Calculated properties

According to WC, Fe2PtNi intermetallic (Pmm2, orthorhombic) has a net magnetization of 1.55 μB per atom.
At the HSE06@PBE level, LiBiPb2O6 (R3) (-1% biaxial strain in the (0001) plane) (remark: doubtful: the step to a band edge, which was taken from another method's bands, may not hold here) shows a calculated band-gap energy of 1.42 eV.